Calculated properties

Formula & Space group & Theory & Result \\
\hline
monoclinic manganese metavanadate & - & r2SCAN+rVV10 & ρ 4.28 g cm⁻³; energy above the lowest-energy combination of other phases -12 meV per atom; E$_{coh}$ 5.88 eV per atom \\
monoclinic K$_2$MnPdI$_6$ & P2$_1$/c, #14 & r2SCAN+rVV10 & ρ 4.65 g cm⁻³; energy above the lowest-energy combination of other phases 62 meV per atom; E$_{coh}$ 2.79 eV per atom \\
tetragonal technetium trioxide & P4/nmm, #129 & DFT-r2SCAN & ρ 4.63 g cm⁻³; energy above the lowest-energy combination of other phases 12 meV per atom; E$_{coh}$ 5.14 eV per atom; electronic density of states at the Fermi level N(E$_F$) 0.25 per eV per atom \\
monoclinic SrAcNI$_2$ & C2/m, #12 & r2SCAN+rVV10 & ρ 5.75 g cm⁻³; energy above the lowest-energy combination of other phases 11 meV per atom; E$_{coh}$ 4.39 eV per atom \\